Computed values

[r²SCAN] HfSn3S4Te4 [C2]: DOS near EF (about ±0.4 eV) = 0.305 states/eV per atom